β-PrZnPO, T/K = 300 / DFT (r2SCAN) / a-axis lattice thermal conductivity 12 W/m-K / phonon thermal conductivity along b 12 W/m-K / lattice thermal conductivity along the c axis 6.3 W/m-K
Ga1 Mo1 O6 Zr1 [P4₂nm], T/K = 300 / r2SCAN+U / third- to second-order force ratio F_3/F_2 in percent at classical thermal displacements 14 / 4ph percentage of the scattering rate of heat-carrying modes 9 / coherences' conductivity κ_C as a percentage of total lattice thermal conductivity 16
Ba1 N3 W1 [C2/m] / DFT (r2SCAN) (remark: has imaginary modes; without LO-TO splitting) / top zone-centre optical mode 1300 cm^-1
Mg2Pt3O8 [C2/m], electrons / HSE06 + SOC / (PF/τ)_max (300 K) 26 ×10¹⁰ W/(m K² s) / (PF/τ)_max (600 K) 43 ×10¹⁰ W/(m K² s) / (PF/τ)_max (900 K) 47 ×10¹⁰ W/(m K² s)
ZnMo2O4 [Fd-3m] / r2SCAN+U / c_V(298 K) 0.419 kJ/(kg K)
F1 La1 S1 [P6₃/mmc], T/K = 600 / DFT (r2SCAN) / κ_L along a in a single 100 nm grain 2.0 W/m-K / grain-interior phonon thermal conductivity parallel to b at 100 nm grain size 2.0 W/m-K / κ_L ∥ c (within one 100 nm grain) 1.5 W/m-K
ordered Ga₀.₇₅Al₀.₂₅N [Cm], T/K = 600 / DFT (r2SCAN) / a-axis lattice thermal conductivity 49 W/m-K / phonon thermal conductivity along b 64 W/m-K / lattice thermal conductivity along the c axis 55 W/m-K
Cl5 Cs1 Sn2 [I4/mcm] / r2SCAN+rVV10 / nearest-neighbour bond length d(Sn–Cl) 2.58 Å / nearest-neighbour bond length d(Cs–Cl) 3.53 Å